Relaxed structures from a DFT study of these cases:
- HfCl4 adsorbed on a full inhibitor layer of (dimethylamino)trimethylsilane (bound by SiMe3(NMe2) + H* → SiC3H9* + C2H7N; 3.1 per nm²) on hydroxylated monoclinic HfO2(-111), with 2.3 terminal OH and 2.3 bridging OH per nm²
- the reaction O-[C3H9Si]* + HfCl4 → O-HfCl3* + [C3H9Si]Cl at a full inhibitor layer of (dimethylamino)trimethylsilane (bound by SiMe3(NMe2) + H* → SiC3H9* + C2H7N; 3.1 per nm²) on hydroxylated monoclinic HfO2(-111), with 2.3 terminal OH and 2.3 bridging OH per nm²
- the reaction O-H* + HfCl4 → O-HfCl3* + HCl at a full inhibitor layer of (dimethylamino)trimethylsilane (bound by SiMe3(NMe2) + H* → SiC3H9* + C2H7N; 3.1 per nm²) on hydroxylated monoclinic HfO2(-111), with 2.3 terminal OH and 2.3 bridging OH per nm²
- HfCl4 adsorbed on a full inhibitor layer of (dimethylamino)trimethylsilane (bound by SiMe3(NMe2) + H* → SiC3H9* + C2H7N; 3.1 per nm²), less one molecule per cell, on hydroxylated monoclinic HfO2(-111), with 2.3 terminal OH and 2.3 bridging OH per nm²
- the reaction O-H* + HfCl4 → O-HfCl3* + HCl at a full inhibitor layer of (dimethylamino)trimethylsilane (bound by SiMe3(NMe2) + H* → SiC3H9* + C2H7N; 3.1 per nm²), less one molecule per cell, on hydroxylated monoclinic HfO2(-111), with 2.3 terminal OH and 2.3 bridging OH per nm²
- the reaction O-[C3H9Si]* + HfCl4 → O-HfCl3* + [C3H9Si]Cl at a full inhibitor layer of (dimethylamino)trimethylsilane (bound by SiMe3(NMe2) + H* → SiC3H9* + C2H7N; 3.1 per nm²), less one molecule per cell, on hydroxylated monoclinic HfO2(-111), with 2.3 terminal OH and 2.3 bridging OH per nm²

They can include metastable forms and reference structures, such as a clean host or a free molecule. Learned potentials proposed many of the starting structures, and made any amorphous part.

A slab (C12Cl3H43Hf37O78Si4), relaxed in r2SCAN+rVV10 with the first 45 atoms held:
177
Lattice="11.8704 0 0 -4.9449 11.0328 0 0 0 32.5" pbc="T T F"
H 5.751 0.775 6.004
H 0.148 4.439 6
H 6.411 8.122 6.001
O 6.536 0.742 6.556
O 0.933 4.409 6.553
O 7.196 8.091 6.554
H 7.313 2.317 6.789
H 1.708 5.995 6.787
H -3.897 9.674 6.787
O 7.827 3.063 7.194
O 2.221 6.74 7.193
O -3.384 10.418 7.194
O 10.59 0.437 7.717
O 4.985 4.115 7.717
O -0.62 7.793 7.717
O 4.18 0.523 7.891
O -1.425 4.201 7.891
O 4.84 7.878 7.891
O 1.743 1.992 8.309
Hf 9.5 2.307 8.263
O 8.008 5.67 8.308
Hf 3.895 5.984 8.263
O 2.403 9.348 8.307
Hf -1.71 9.662 8.263
Hf 6.26 0.164 8.485
O 8.253 0.694 8.528
Hf 3.756 2.563 8.468
Hf 0.655 3.841 8.484
O 2.648 4.372 8.528
Hf -1.849 6.241 8.467
Hf 6.92 7.519 8.484
O -2.957 8.05 8.527
Hf 4.416 9.918 8.467
Hf 0.508 0.409 8.787
Hf 6.774 4.087 8.787
Hf 1.168 7.764 8.787
O 5.817 2.115 9.188
O 0.213 5.793 9.187
O 6.478 9.47 9.187
O -0.555 2.245 9.378
O 5.71 5.923 9.378
O 0.105 9.6 9.378
O 8.502 3.201 9.729
O 2.897 6.879 9.728
O -2.708 10.556 9.728
O 3.696 2.754 10.44
O -1.902 6.479 10.435
O 4.366 10.111 10.424
O 6.605 0.163 10.807
O 1.011 3.82 10.793
O 7.285 7.505 10.782
O 0.201 0.301 10.937
O 6.473 3.97 10.943
O 0.856 7.665 10.947
Hf 5.47 1.978 11.287
Hf -0.117 5.677 11.297
Hf 6.177 9.318 11.287
Hf -0.272 2.28 11.548
Hf 6.002 5.963 11.536
O 4.222 0.409 11.647
O -1.383 4.093 11.563
O 4.886 7.763 11.587
Hf 0.387 9.648 11.635
O 9.612 1.681 11.677
Hf 8.532 3.524 11.726
O 4.033 5.34 11.679
Hf 2.907 7.15 11.734
O -1.565 9.042 11.738
Hf -2.703 10.836 11.771
Hf 8.38 0.094 11.942
Hf 2.745 3.804 11.997
Hf -2.851 7.488 12.025
O 8.05 5.488 12.323
O 2.444 9.13 12.311
O 1.755 1.786 12.354
O 7.23 1.96 12.534
O 1.628 5.635 12.482
O -3.965 9.312 12.494
O 5.216 10.333 12.821
O 4.558 2.96 12.872
O -1.083 6.642 12.867
O 6.031 6.274 13.549
O -0.327 2.562 13.584
O 0.466 9.964 13.701
O 8.841 3.543 13.859
O 3.231 7.181 13.892
O -2.416 10.891 14.007
O 3.077 10.988 14.021
O 2.383 3.697 14.057
O -3.191 7.355 14.13
Hf 2.182 8.987 14.416
Hf 1.456 1.7 14.471
Hf 7.759 5.37 14.466
Hf 7.595 1.923 14.594
Hf 4.521 3.248 14.823
O -0.004 5.053 14.844
Hf 2.001 5.612 14.838
Hf -1.112 6.906 14.842
O 6.319 8.736 14.807
Hf 5.168 10.566 14.77
O 0.203 0.132 14.944
O 6.569 3.738 14.939
O 0.913 7.44 14.86
Hf 5.029 7.163 15.026
Hf -3.599 9.311 14.967
O 5.706 1.377 15.074
Hf -1.287 3.498 15.074
O 4.109 5.22 15.279
Hf -0.691 10.894 15.251
O 9.494 1.539 15.398
O -1.503 8.879 15.364
O 3.989 9.008 15.428
O 3.235 1.788 15.461
O -2.367 5.32 15.541
O 0.384 2.664 16.081
O 6.674 6.223 16.06
H 0.907 3.202 16.691
O 1.923 5.425 16.812
Cl 1.567 9.702 16.792
O -3.794 9.299 16.927
O 4.106 0.07 17.216
H 8.715 3.683 17.215
H -0.222 7.505 17.342
H 10.067 2.511 17.44
H -1.142 5.949 17.353
H 4.061 7.203 17.409
H 5.401 8.396 17.533
H 5.939 3.583 17.631
H 4.39 4.481 17.634
Si 6.285 6.049 17.672
H 0.195 1.002 17.924
H 1.956 1.166 17.856
C 9.313 3.125 17.94
C -0.43 6.579 17.896
C 5.035 7.426 17.874
C 5.41 4.452 18.031
O 6.891 1.525 18.119
Si 1.171 5.68 18.248
H 4.58 11.003 18.246
C 1.131 0.707 18.403
H 8.382 7.112 18.391
H 8.474 5.362 18.474
Si -3.667 9.891 18.462
Hf 5.366 0.395 18.605
H 0.193 3.356 18.604
H 9.823 3.845 18.583
H -1.289 9.14 18.578
C 7.831 6.216 18.672
H -0.939 6.887 18.811
H 4.775 7.552 18.926
Si 8.257 1.938 18.959
C 0.848 4.059 19.117
H 5.327 4.284 19.108
H 2.452 7.664 19.067
C 9.301 0.43 19.215
H 1.792 3.543 19.313
C -2.079 9.352 19.294
H 1.139 1.116 19.417
C 2.199 6.671 19.435
H 5.871 9.539 19.41
H 10.252 0.697 19.68
H 3.116 6.136 19.692
H 7.635 6.237 19.746
C 6.897 9.317 19.679
H 3.866 10.712 19.837
H 6.972 8.262 19.931
H -2.216 8.466 19.918
Cl 4.161 1.87 20.015
H -1.755 10.149 19.972
H 0.391 4.269 20.09
Cl 1.207 9.909 20.259
H 1.63 6.812 20.359
H 7.203 3.628 20.453
C 7.8 2.723 20.582
H 7.111 9.877 20.598
H 8.701 2.989 21.142
H 7.218 2.03 21.195

A slab (C12H44Hf36O78Si4), relaxed in r2SCAN+rVV10 with the first 45 atoms held:
174
Lattice="11.8704 0 0 -4.9449 11.0328 0 0 0 27.5" pbc="T T F"
H 5.751 0.775 6.004
H 0.148 4.439 6
H 6.411 8.122 6.001
O 6.536 0.742 6.556
O 0.933 4.409 6.553
O 7.196 8.091 6.554
H 7.313 2.317 6.789
H 1.708 5.995 6.787
H -3.897 9.674 6.787
O 7.827 3.063 7.194
O 2.221 6.74 7.193
O -3.384 10.418 7.194
O 10.59 0.437 7.717
O 4.985 4.115 7.717
O -0.62 7.793 7.717
O 4.18 0.523 7.891
O -1.425 4.201 7.891
O 4.84 7.878 7.891
O 1.743 1.992 8.309
Hf 9.5 2.307 8.263
O 8.008 5.67 8.308
Hf 3.895 5.984 8.263
O 2.403 9.348 8.307
Hf -1.71 9.662 8.263
Hf 6.26 0.164 8.485
O 8.253 0.694 8.528
Hf 3.756 2.563 8.468
Hf 0.655 3.841 8.484
O 2.648 4.372 8.528
Hf -1.849 6.241 8.467
Hf 6.92 7.519 8.484
O -2.957 8.05 8.527
Hf 4.416 9.918 8.467
Hf 0.508 0.409 8.787
Hf 6.774 4.087 8.787
Hf 1.168 7.764 8.787
O 5.817 2.115 9.188
O 0.213 5.793 9.187
O 6.478 9.47 9.187
O -0.555 2.245 9.378
O 5.71 5.923 9.378
O 0.105 9.6 9.378
O 8.502 3.201 9.728
O 2.897 6.879 9.728
O -2.708 10.556 9.728
O 3.706 2.797 10.433
O -1.899 6.478 10.437
O 4.376 10.149 10.43
O 6.62 0.153 10.784
O 1.018 3.835 10.78
O 7.288 7.509 10.792
O 0.207 0.301 10.949
O 6.473 3.985 10.941
O 0.86 7.655 10.943
Hf 5.488 1.981 11.291
Hf -0.115 5.658 11.29
Hf 6.162 9.327 11.294
Hf -0.26 2.291 11.54
O -1.391 4.088 11.543
Hf 5.999 5.971 11.546
O 4.877 7.766 11.55
Hf 0.391 9.641 11.542
O 4.215 0.415 11.571
O 9.65 1.673 11.734
Hf 8.516 3.497 11.747
O 4.034 5.364 11.711
O -1.578 9.03 11.716
Hf 2.905 7.17 11.75
Hf -2.702 10.843 11.753
Hf 8.365 0.114 11.981
Hf 2.75 3.816 12.002
Hf -2.855 7.479 12.024
O 1.788 1.805 12.339
O 2.435 9.154 12.335
O 8.036 5.475 12.352
O 7.242 1.955 12.5
O 1.626 5.632 12.507
O -3.978 9.306 12.53
O 4.536 2.987 12.842
O -1.095 6.59 12.875
O 5.174 10.249 12.865
O -0.193 2.731 13.544
O 6.058 6.383 13.571
O 0.412 9.983 13.554
O 8.846 3.535 13.902
O 3.249 7.211 13.907
O -2.366 10.902 13.91
O 8.045 0.002 14.083
O 2.431 3.691 14.126
O -3.178 7.374 14.146
Hf 1.52 1.72 14.46
Hf 7.771 5.376 14.486
Hf 2.148 9.054 14.463
O 0.208 0.172 14.71
O 5.629 1.391 14.767
Hf 7.62 1.937 14.79
Hf 4.523 3.215 14.798
Hf -1.094 6.895 14.826
O 0.89 7.5 14.796
Hf 5.169 10.578 14.808
O 6.548 3.766 14.93
Hf 2.046 5.677 14.866
Hf -3.565 9.385 14.885
Hf -1.239 3.494 15.032
O 0.077 5.087 15.006
Hf -0.583 10.838 15.043
Hf 5.023 7.165 15.068
O 6.346 8.798 15.079
O 4.154 5.224 15.303
O -1.482 8.886 15.35
O 9.716 1.582 15.359
O 3.291 1.672 15.543
O 3.921 9.012 15.513
O -2.345 5.322 15.562
O 0.369 2.572 16.13
O 6.694 6.24 16.098
O 1.105 10.058 16.101
H 1.616 10.817 16.466
O 7.399 1.408 16.738
H 0.088 1.813 16.655
O 2.136 6.019 16.81
O -3.439 10.035 16.786
H 6.421 3.519 17.645
H 4.196 7.07 17.648
H 5.362 11.021 17.592
H 9.056 3.579 17.661
H 4.79 4.222 17.737
Si 6.468 6.012 17.726
H -0.859 6.565 17.665
H 3.924 9.974 17.676
H -0.492 4.846 17.875
H 5.477 8.29 17.883
H -0.614 9.474 17.978
Si 8.218 1.282 18.15
H 3.456 1.381 18.089
H 1.767 1.845 18.114
C 5.819 4.307 18.103
C 5.159 7.276 18.137
H 1.534 8.677 18.111
C 4.42 10.836 18.126
H 8.845 5.706 18.32
C -0.305 5.844 18.276
Si 1.526 6.214 18.311
H 8.378 7.402 18.308
Si -2.923 10.368 18.303
C 2.487 1.138 18.531
H 10.288 2.643 18.519
C 9.215 2.848 18.462
C 8.053 6.401 18.598
C -1.392 9.394 18.741
C 1.777 7.968 18.906
H -1.587 8.331 18.891
H 2.259 3.989 19.131
H 4.701 10.549 19.142
H 5.795 4.128 19.181
H 4.931 7.271 19.206
H 2.8 8.162 19.229
H 6.466 0.015 19.33
H -0.745 5.894 19.276
H 8.936 3.352 19.391
H 7.072 9.084 19.384
C 6.973 0.969 19.506
H 6.209 1.748 19.547
C 2.344 5.017 19.49
H 2.559 1.332 19.607
H 3.406 5.237 19.613
C -4.254 10.01 19.572
H 6.89 10.823 19.62
H 7.947 6.383 19.686
H -0.974 9.785 19.675
H 1.115 8.181 19.75
H 7.45 0.909 20.488
H 1.88 5.066 20.48
H -3.792 9.93 20.561

A slab (C9Cl3H35Hf37O78Si3), relaxed in r2SCAN+rVV10 with the first 45 atoms held:
165
Lattice="11.8704 0 0 -4.9449 11.0328 0 0 0 32.5" pbc="T T F"
H 5.751 0.775 6.004
H 0.148 4.439 6
H 6.411 8.122 6.001
O 6.536 0.742 6.556
O 0.933 4.409 6.553
O 7.196 8.091 6.554
H 7.313 2.317 6.789
H 1.708 5.995 6.787
H -3.897 9.674 6.787
O 7.827 3.063 7.194
O 2.221 6.74 7.193
O -3.384 10.418 7.194
O 10.59 0.437 7.717
O 4.985 4.115 7.717
O -0.62 7.793 7.717
O 4.18 0.523 7.891
O -1.425 4.201 7.891
O 4.84 7.878 7.891
O 1.743 1.992 8.309
Hf 9.5 2.307 8.263
O 8.008 5.67 8.308
Hf 3.895 5.984 8.263
O 2.403 9.348 8.307
Hf -1.71 9.662 8.263
Hf 6.26 0.164 8.485
O 8.253 0.694 8.528
Hf 3.756 2.563 8.468
Hf 0.655 3.841 8.484
O 2.648 4.372 8.528
Hf -1.849 6.241 8.467
Hf 6.92 7.519 8.484
O -2.957 8.05 8.527
Hf 4.416 9.918 8.467
Hf 0.508 0.409 8.787
Hf 6.774 4.087 8.787
Hf 1.168 7.764 8.787
O 5.817 2.115 9.188
O 0.213 5.793 9.187
O 6.478 9.47 9.187
O -0.555 2.245 9.378
O 5.71 5.923 9.378
O 0.105 9.6 9.378
O 8.502 3.201 9.729
O 2.897 6.879 9.728
O -2.708 10.556 9.728
O 3.708 2.797 10.434
O -1.899 6.478 10.435
O 4.378 10.152 10.433
O 6.621 0.157 10.785
O 1.018 3.836 10.78
O 7.289 7.518 10.795
O 0.208 0.298 10.949
O 6.47 3.981 10.942
O 0.857 7.656 10.947
Hf 5.491 1.981 11.292
Hf -0.115 5.657 11.295
Hf 6.157 9.332 11.295
Hf -0.261 2.293 11.533
O -1.394 4.087 11.54
Hf 5.998 5.971 11.543
O 4.213 0.415 11.554
O 4.877 7.769 11.551
Hf 0.39 9.646 11.556
O 9.648 1.675 11.727
Hf 8.512 3.493 11.749
O 4.034 5.362 11.706
Hf 2.903 7.171 11.745
O -1.579 9.029 11.726
Hf -2.692 10.851 11.751
Hf 8.364 0.121 11.986
Hf 2.754 3.813 12
Hf -2.847 7.465 12.012
O 1.782 1.806 12.331
O 8.031 5.474 12.344
O 2.438 9.16 12.32
O 7.236 1.95 12.509
O 1.627 5.632 12.506
O -3.974 9.311 12.549
O 4.535 2.965 12.856
O -1.109 6.573 12.879
O 5.186 10.268 12.869
O -0.193 2.733 13.54
O 6.046 6.362 13.567
O 0.409 10.016 13.567
O 8.834 3.535 13.897
O 3.253 7.205 13.892
O -2.351 10.918 13.914
O 8.047 0.004 14.088
O 2.432 3.699 14.11
O -3.184 7.361 14.134
Hf 2.157 9.053 14.44
Hf 1.513 1.727 14.455
Hf 7.758 5.362 14.478
O 0.868 7.513 14.708
O 0.233 0.152 14.765
Hf 7.627 1.934 14.818
Hf 4.51 3.217 14.813
Hf 2.035 5.69 14.841
Hf -1.102 6.905 14.84
Hf -3.578 9.355 14.792
Hf 5.174 10.576 14.819
O 5.63 1.399 14.862
O 6.54 3.76 14.928
Hf -1.24 3.496 15.024
O 0.067 5.117 15.009
O 6.343 8.775 15.022
Hf 5.014 7.155 15.063
Hf -0.577 10.85 15.103
O 9.728 1.589 15.313
O 4.13 5.217 15.315
O -1.535 8.921 15.35
O 3.931 9.001 15.504
O 3.253 1.685 15.562
O -2.355 5.307 15.551
O 0.417 2.649 16.074
O 6.666 6.223 16.093
O 1.167 9.992 16.066
H 1.66 10.708 16.511
O 7.504 1.443 16.789
O 2.152 6.19 16.769
H 0.411 2.202 16.931
O -3.594 9.792 16.868
H -0.434 7.953 17.14
H -0.967 6.217 17.27
H 10.541 0.186 17.366
H 4.266 10.021 17.526
H 6.273 3.459 17.639
H 4.696 4.287 17.745
Si 6.502 5.953 17.725
C -0.418 7.039 17.745
H 9.925 3.281 17.756
H 4.355 7.25 17.79
H 8.893 5.491 18.048
H 5.779 8.292 18.026
C 4.723 10.914 17.959
Cl 4.223 0.033 18.062
Si 8.423 1.277 18.135
C 5.734 4.293 18.096
Si 1.351 6.571 18.139
H 8.514 7.19 18.24
C 5.348 7.314 18.257
H 2.29 8.85 18.26
Hf -2.98 10.506 18.445
C 8.173 6.182 18.478
C 9.333 2.851 18.573
H -0.981 7.267 18.655
H 0.793 4.271 18.818
H 8.631 3.615 18.904
H 5.113 10.628 18.941
Cl 0.814 1.446 18.998
C 2.059 8.075 18.995
H 5.711 4.118 19.177
C 1.347 5.094 19.275
H 5.164 7.284 19.334
H 10.029 2.667 19.395
H 2.361 4.735 19.472
H 1.908 10.928 19.484
C 7.328 0.872 19.591
H 8.181 6.074 19.565
H 2.954 7.88 19.584
H 6.537 1.616 19.708
H 1.3 8.481 19.671
H 0.878 5.322 20.236
Cl -3.205 9.076 20.277
H 7.914 0.854 20.514

A slab (C9Cl4H36Hf37O78Si3), relaxed in r2SCAN+rVV10 with the first 45 atoms held:
167
Lattice="11.8704 0 0 -4.9449 11.0328 0 0 0 30" pbc="T T F"
H 5.751 0.775 6.004
H 0.148 4.439 6
H 6.411 8.122 6.001
O 6.536 0.742 6.556
O 0.933 4.409 6.553
O 7.196 8.091 6.554
H 7.313 2.317 6.789
H 1.708 5.995 6.787
H -3.897 9.674 6.787
O 7.827 3.063 7.194
O 2.221 6.74 7.193
O -3.384 10.418 7.194
O 10.59 0.437 7.717
O 4.985 4.115 7.717
O -0.62 7.793 7.717
O 4.18 0.523 7.891
O -1.425 4.201 7.891
O 4.84 7.878 7.891
O 1.743 1.992 8.309
Hf 9.5 2.307 8.263
O 8.008 5.67 8.308
Hf 3.895 5.984 8.263
O 2.403 9.348 8.307
Hf -1.71 9.662 8.263
Hf 6.26 0.164 8.485
O 8.253 0.694 8.528
Hf 3.756 2.563 8.468
Hf 0.655 3.841 8.484
O 2.648 4.372 8.528
Hf -1.849 6.241 8.467
Hf 6.92 7.519 8.484
O -2.957 8.05 8.527
Hf 4.416 9.918 8.467
Hf 0.508 0.409 8.787
Hf 6.774 4.087 8.787
Hf 1.168 7.764 8.787
O 5.817 2.115 9.188
O 0.213 5.793 9.187
O 6.478 9.47 9.187
O -0.555 2.245 9.378
O 5.71 5.923 9.378
O 0.105 9.6 9.378
O 8.502 3.201 9.729
O 2.897 6.879 9.728
O -2.708 10.556 9.728
O 3.702 2.796 10.437
O -1.889 6.477 10.436
O 4.364 10.123 10.422
O 6.615 0.141 10.779
O 1.029 3.857 10.797
O 7.273 7.503 10.796
O 0.207 0.309 10.943
O 6.464 3.986 10.944
O 0.866 7.641 10.95
Hf 5.481 1.984 11.298
Hf -0.112 5.66 11.299
Hf 6.159 9.329 11.288
Hf -0.261 2.302 11.537
O -1.393 4.094 11.524
Hf 0.391 9.635 11.543
O 4.217 0.41 11.563
Hf 5.99 5.966 11.579
O 4.878 7.762 11.601
O 9.65 1.681 11.712
Hf 8.512 3.502 11.736
O 4.016 5.355 11.697
O -1.573 9.028 11.704
Hf -2.698 10.853 11.746
Hf 2.914 7.156 11.76
Hf 8.365 0.123 11.954
Hf 2.766 3.797 12.023
Hf -2.847 7.479 12
O 1.783 1.816 12.337
O 8.028 5.49 12.325
O 2.443 9.127 12.343
O 7.243 1.954 12.474
O -3.972 9.307 12.494
O 1.618 5.637 12.592
O 5.169 10.287 12.824
O 4.527 2.956 12.87
O -1.081 6.587 12.886
O -0.183 2.775 13.539
O 5.961 6.247 13.635
O 0.408 9.972 13.553
O 8.855 3.534 13.867
O -2.359 10.897 13.885
O 8.026 0.011 14.035
O 3.267 7.15 13.983
O -3.185 7.368 14.107
O 2.483 3.726 14.156
Hf 7.76 5.349 14.435
Hf 1.498 1.706 14.455
Hf 2.143 9.063 14.454
O 0.207 0.164 14.62
O 5.62 1.376 14.771
Hf 7.623 1.934 14.751
O 6.535 3.754 14.813
Hf 1.98 5.679 14.843
Hf -1.13 6.905 14.844
Hf -3.582 9.374 14.801
Hf 5.156 10.625 14.765
Hf 4.54 3.143 14.873
O 0.897 7.493 14.865
O 6.306 8.8 14.902
Hf -1.246 3.483 15.046
O 0.071 5.115 15.072
Hf -0.597 10.824 15.059
Hf 5.06 7.276 15.163
O 9.72 1.594 15.263
O -1.507 8.915 15.291
O 3.261 1.623 15.537
O -2.351 5.301 15.518
O 3.915 9.084 15.459
O 3.947 5.176 15.718
O 6.787 6.292 16.022
O 0.38 2.547 16.059
O 1.125 10.05 16.076
H 1.636 10.804 16.457
O 7.488 1.342 16.672
O -3.652 9.816 16.723
H 0.889 2.858 16.834
H 6.995 6.306 16.958
H -0.7 7.894 16.957
O 1.95 5.963 17.152
H -1.228 6.158 17.256
H 10.455 0.041 17.426
Cl 5.398 3.324 17.51
C -0.715 7.044 17.645
H 4.063 10.036 17.589
H 10.362 2.834 17.684
H 8.838 3.786 17.71
Cl 4.772 7.351 17.732
Hf 3.688 5.038 17.805
H -0.728 9.811 17.83
H 3.607 0.463 17.855
Si 8.393 1.347 18.043
C 4.59 10.898 18
H 1.973 8.902 18.142
C 9.38 2.948 18.162
Cl 2.255 3.155 18.31
Si 0.953 6.657 18.339
Si -3.217 9.982 18.291
C -1.412 10.503 18.324
H 0.395 1.051 18.528
H -1.328 7.388 18.479
H -3.355 7.491 18.569
C 1.726 8.226 18.963
H 4.918 10.611 19
C 0.787 0.287 19.201
H 9.581 3.227 19.2
C -3.599 8.369 19.17
H -1.044 10.641 19.345
H 6.587 0.334 19.379
H 7.198 8.332 19.375
C 7.279 1.168 19.526
H 0.015 4.643 19.45
H 2.626 8.045 19.553
H 1.001 8.733 19.606
H 6.683 2.062 19.711
C 0.585 5.517 19.767
H 6.877 10.907 19.767
H 1.449 0.793 19.908
Cl 4.17 5.347 20.126
H -3.083 8.276 20.13
H 1.45 5.174 20.33
H 7.865 0.957 20.425
H -0.046 6.1 20.447

A slab (C9H36Hf36O78Si3), relaxed in r2SCAN+rVV10 with the first 45 atoms held:
162
Lattice="11.8704 0 0 -4.9449 11.0328 0 0 0 27.5" pbc="T T F"
H 5.751 0.775 6.004
H 0.148 4.439 6
H 6.411 8.122 6.001
O 6.536 0.742 6.556
O 0.933 4.409 6.553
O 7.196 8.091 6.554
H 7.313 2.317 6.789
H 1.708 5.995 6.787
H -3.897 9.674 6.787
O 7.827 3.063 7.194
O 2.221 6.74 7.193
O -3.384 10.418 7.194
O 10.59 0.437 7.717
O 4.985 4.115 7.717
O -0.62 7.793 7.717
O 4.18 0.523 7.891
O -1.425 4.201 7.891
O 4.84 7.878 7.891
O 1.743 1.992 8.309
Hf 9.5 2.307 8.263
O 8.008 5.67 8.308
Hf 3.895 5.984 8.263
O 2.403 9.348 8.307
Hf -1.71 9.662 8.263
Hf 6.26 0.164 8.485
O 8.253 0.694 8.528
Hf 3.756 2.563 8.468
Hf 0.655 3.841 8.484
O 2.648 4.372 8.528
Hf -1.849 6.241 8.467
Hf 6.92 7.519 8.484
O -2.957 8.05 8.527
Hf 4.416 9.918 8.467
Hf 0.508 0.409 8.787
Hf 6.774 4.087 8.787
Hf 1.168 7.764 8.787
O 5.817 2.115 9.188
O 0.213 5.793 9.187
O 6.478 9.47 9.187
O -0.555 2.245 9.378
O 5.71 5.923 9.378
O 0.105 9.6 9.378
O 8.502 3.201 9.728
O 2.897 6.879 9.728
O -2.708 10.556 9.728
O 3.705 2.777 10.433
O -1.905 6.465 10.438
O 4.365 10.134 10.431
O 6.617 0.148 10.789
O 1.011 3.832 10.785
O 7.282 7.504 10.788
O 0.204 0.298 10.945
O 6.476 3.981 10.94
O 0.864 7.656 10.94
Hf 5.493 1.975 11.296
Hf -0.121 5.662 11.298
Hf 6.159 9.328 11.293
Hf -0.263 2.283 11.545
Hf 6.002 5.962 11.541
O 4.223 0.414 11.602
O -1.388 4.092 11.588
O 4.883 7.764 11.582
Hf 0.389 9.636 11.555
O 9.635 1.673 11.706
Hf 8.514 3.491 11.748
O 4.03 5.361 11.69
Hf 2.907 7.172 11.745
O -1.583 9.037 11.69
Hf -2.7 10.844 11.754
Hf 8.36 0.112 11.988
Hf 2.757 3.803 11.981
Hf -2.852 7.482 12.015
O 1.784 1.798 12.341
O 2.432 9.146 12.348
O 8.045 5.472 12.355
O 7.238 1.952 12.505
O 1.632 5.633 12.503
O -3.973 9.304 12.511
O 4.554 3.003 12.845
O -1.069 6.674 12.861
O 5.176 10.284 12.853
O -0.245 2.617 13.557
O 6.034 6.297 13.567
O 0.398 9.921 13.585
O 8.804 3.533 13.92
O 3.222 7.196 13.911
O -2.37 10.89 13.927
O 2.436 3.67 14.084
O -3.194 7.344 14.141
O 3.081 11.016 14.092
Hf 1.489 1.695 14.474
Hf 7.764 5.367 14.488
Hf 2.145 9.033 14.489
O 0.209 0.147 14.768
O 5.606 1.385 14.757
Hf 7.604 1.929 14.81
Hf 4.505 3.209 14.804
O 0.002 5.066 14.757
Hf 2.006 5.606 14.808
Hf -1.103 6.884 14.831
Hf 5.162 10.568 14.803
O 6.312 8.749 14.917
Hf -3.587 9.344 14.86
Hf -1.252 3.474 15.039
O 6.522 3.779 15.014
Hf 5.009 7.159 15.034
O 0.931 7.444 14.986
Hf -0.592 10.822 15.073
O 9.699 1.552 15.337
O -1.487 8.884 15.34
O 4.101 5.243 15.371
O 3.27 1.68 15.565
O -2.343 5.321 15.572
O 3.92 9.006 15.556
O 0.444 2.695 16.098
O 6.632 6.291 16.142
O 1.128 10.044 16.105
H 0.968 3.418 16.505
H 1.63 10.778 16.515
H 6.365 5.565 16.716
O 7.383 1.495 16.761
O 1.768 5.138 16.75
O -3.627 9.706 16.79
H -0.176 7.558 17.351
H 3.755 0.434 17.707
H 10.366 2.603 17.736
H 9.078 3.851 17.694
H -1.034 6.022 17.712
H 2.76 7.88 17.777
H -0.699 9.746 17.848
H 4.863 10.784 17.901
C -0.247 6.709 18.043
H 0.885 1.326 18.207
Si 8.149 1.586 18.204
C 9.441 2.952 18.207
Si 1.414 5.845 18.178
Si -3.146 10.069 18.302
C -1.326 10.532 18.272
H 3.304 10.149 18.428
H 3.717 6.652 18.621
C 2.728 7.117 18.561
C 4.011 10.971 18.563
C 0.869 0.52 18.947
H -0.576 7.126 18.999
H -2.974 7.691 18.956
H 11.696 0.29 19.166
H 9.702 3.259 19.224
H 6.373 2.91 19.319
H 0.559 3.792 19.271
H -0.947 10.741 19.276
C -3.437 8.58 19.389
H 6.095 1.181 19.522
C 6.868 1.954 19.512
C 1.337 4.528 19.495
H 2.549 7.635 19.507
H 7.361 8.386 19.474
H 2.286 3.99 19.565
H 4.387 10.92 19.588
H 1.327 0.898 19.865
H -3.042 8.716 20.399
H 7.307 2.004 20.511
H 1.119 4.951 20.479
